With r2SCAN+rVV10, we obtain for Hf2PtNiSi2 (R3m) a direction-averaged hole mass mh (harmonic mean) of 0.639 m₀.